Formula & Symmetry & Theory & Result \\
\hline
ZnPd6Mo & P4/mmm & MACE-MPA-0 (machine-learned potential) & bulk modulus 176 GPa \\
Pt2Te2Cl3F & P1 & rVV10 & formation energy -0.72 eV/atom \\